Q: What does GGA-PBEsol give for W₂HfSi₂C₅ (space group P3m1) (same cell size and shape as W₂TiSi₂C₅)?
A: The min. optical phonon freq. at Γ (imag. as negative) is -41.65 cm-1.

Task: estimate the HSEsol result for Al3Pt (space group Pm-3m).
Answer: min. optical phonon freq. at Γ (imag. as negative) 107.0 cm-1

Task: estimate the PET-OMAD-S+D3(BJ) (machine-learned potential) result for ZnN₆ (space group P2₁/c) (-0.75% uniaxial deformation along [010]).
Answer: min. optical phonon freq. at Γ (imag. as negative) 32.04 cm-1

Q: What does HISS give for Fe₂PtPd (space group P4/mmm) (+2.4% equibiaxial strain in (001)) (remark: doubtful: it relaxed to a cell whose proportions differ from the given one's by over 8%)?
A: The min. optical phonon freq. at Γ (imag. as negative) is 120.8 cm-1.

Q: What does HSE give for V4ReMo3 (space group Fmmm)?
A: The min. optical phonon freq. at Γ (imag. as negative) is 163.1 cm-1.

Q: What does DFT-LDA give for sodium bisulfide (space group P2₁/m) (same cell size and shape as NaHSe)?
A: The min. optical phonon freq. at Γ (imag. as negative) is 75.51 cm-1.

Q: What does GGA-PBEsol give for InMnVCl6 (space group P312)?
A: The min. optical phonon freq. at Γ (imag. as negative) is 46.95 cm-1.

Task: estimate the MACE-MPA-0 (machine-learned potential) result for LuTaSe₄ (space group P2/c).
Answer: min. optical phonon freq. at Γ (imag. as negative) 21.93 cm-1

Task: estimate the GGA-PBEsol result for CdPbSe₂ (space group P4/mmm).
Answer: min. optical phonon freq. at Γ (imag. as negative) 30.02 cm-1

Task: estimate the GGA-PBEsol result for Ge₅SSe₂Te₂ (space group R3m).
Answer: min. optical phonon freq. at Γ (imag. as negative) 42.22 cm-1

Q: What does r2SCAN+D3(BJ) give for AuF2 (space group Cmce) (+2% uniaxial strain along [001], other dimensions held)?
A: The min. optical phonon freq. at Γ (imag. as negative) is -110.0 cm-1.

Task: estimate the r²SCAN result for Al₆PAs₅ (space group C222).
Answer: min. optical phonon freq. at Γ (imag. as negative) 100.5 cm-1, mean κ_lat (T = 300 K) 53.84 W/m-K and average κ_L at room temperature (isotopically pure) 53.84 W/m-K

Task: estimate the r²SCAN result for InAlBSb₃ (space group P3m1).
Answer: min. optical phonon freq. at Γ (imag. as negative) 37.35 cm-1

Q: What does GAM give for In₃Ga₂As₂Sb₃ (space group R3m)?
A: The min. optical phonon freq. at Γ (imag. as negative) is 30.24 cm-1.

Q: What does r²SCAN give for β-CoGa (+2% strain along [001], no Poisson relaxation)?
A: The min. optical phonon freq. at Γ (imag. as negative) is 233.2 cm-1.

Q: What does r2SCAN+D3(BJ) give for Th₃S₃H₃IBr₂ (space group Cm)?
A: The min. optical phonon freq. at Γ (imag. as negative) is 61.50 cm-1.